{"formula": "amorphous oxide of In and Ga in the atomic ratio 2:1", "case": "O atom (bonded to 2 In and 1 Ga at 1.86 to 2.10 Å), defect-free, quenched sample 1", "xc": "HSE06 on r2SCAN geometries", "remark": "such values missed their lab check; a learned potential made the glass", "¹⁷O quadrupole coupling constant (C_Q) [MHz]": 5.76}